DFT results

crystal & symmetry & system & method & remark & result \\
\hline
Se$_{2}$S & C2, No. 5 & - & PBE+D3(BJ) & doubtful & hole mass (harmonic mean over directions) 0.326 m_e \\
monoclinic indium monoselenide & C2/m, No. 12 & 2D sheet, N = 2 layers & DFT (LDA) & - & hole mass (harmonic mean over directions) 3.304 m_e \\
ordered Na$_{0.75}$Li$_{0.25}$H & Pm-3m, No. 221 & - & DFT-PBE & - & hole mass (harmonic mean over directions) 1.022 m_e \\
ordered ZrSe$_{1.5}$S$_{1.5}$ & Pm, No. 6 & 2D sheet, 1-layer-thick film & PBE+D3(BJ) & - & hole mass (harmonic mean over directions) 0.241 m_e \\
CdMgCl4 & C2/m & sheet, 1 layer & PBE+D3(BJ) & doubtful & hole mass (harmonic mean over directions) 1.120 m_e \\
Pb$_{7}$S$_{6}$Se & C2/m, No. 12 & - & DFT-r2SCAN & doubtful & hole mass (harmonic mean over directions) 0.148 m_e \\
ordered ZnSn$_{0.5}$Si$_{0.5}$N$_{2}$ & Pc, No. 7 & - & revTPSS & - & hole mass (harmonic mean over directions) 0.891 m_e \\
ordered Sc$_{0.6}$Al$_{0.1}$In$_{0.3}$N & Pm, No. 6 & - & DFT-PBEsol & - & hole mass (harmonic mean over directions) 0.566 m_e; energy of mixing from Sc3In2N5 and Sc3Al2N5 in the R-3m structure 23.28 meV/atom \\